DFT results

Within PET-MAD-S 1.6 (machine-learned potential), orthorhombic ordered Si0.5Ge0.5 in Ama2 ([100] axis strained by +1.6%, remaining dimensions unchanged) is found to have a strain energy per atom of 2.452 meV per atom and an applied uniaxial stress (σ > 0 for tension) of 2.261 GPa. trigonal ordered InTe0.25Se0.25S0.5 in P3m1 was studied in DFT-LDA, where its bulk modulus B equals 31 GPa. tetragonal BaZnSbF in P4/nmm (at the lattice parameters of BaZnAsF) was studied in DFT (PBE), where its Voigt–Reuss–Hill shear modulus equals 20.44 GPa, its modulus of elasticity (Hill average) equals 55.83 GPa, its elastic stiffness c11 equals 119.8 GPa, its elastic stiffness c12 equals 56.13 GPa, its elastic stiffness c13 equals 54.82 GPa and its elastic stiffness c33 equals 74.46 GPa. orthorhombic ordered W0.5Mo0.5O3 in Cmcm (Cmcm configuration, 100% heteroatomic pairs) was studied in DFT (PBE) (remark: doubtful), where its electron band mass equals 0.28 m₀. monoclinic Tl3AsSe2S in Cm (+1.6% uniaxial strain parallel to [001]) was studied in DFT (PBE), where its maximum distance from Tl to its first-shell neighbors equals 3.564 Å and its ⟨ε⊥⟩ equals -0.530 %. monoclinic YInGa4N6 in Cm was studied in DFT (PBE), where its calculated VBM–CBM gap equals 1.4 eV. Within DFT (PBE), rhombohedral Fe2InO4 in R-3m (nonmagnetic calculation) (remark: doubtful: it includes the strain energy of another functional's geometry) is found to have an E − EFM (reference started ferromagnetic) of 1026 meV per Fe atom. Within DFT-LDA, 1T-VS2 in P-3m1 (at the lattice parameters of TiS2) is found to have a net spin moment of 0.3 μ_B/atom. Within SevenNet-0 (machine-learned potential), tetragonal Ba2AgInO4 in P4/mmm is found to have a lowest Γ-point phonon frequency excluding acoustic modes (imaginary reported as negative) of 50.21 cm^-1. NiGeSTe in R3m was studied in DFT (PBEsol), where its E_f equals -0.1 eV atom⁻¹. Within MACE-MPA-0 (machine-learned potential), NbCrSe2 in P-6m2 (+2% biaxial strain in the (10-10) plane, other dimensions held) (remark: not the ground state) is found to have a strain energy per atom of 12.30 meV per atom and an average in-plane stress (tensile positive) of 4.193 GPa. trigonal Mo2Ru2NiSi4 in P3m1 was studied in MACE-MPA-0 (machine-learned potential) (remark: doubtful: it relaxed to a cell whose proportions differ from the given one's by over 8%), where its lowest Γ-point phonon frequency excluding acoustic modes (imaginary reported as negative) equals -53.62 cm^-1.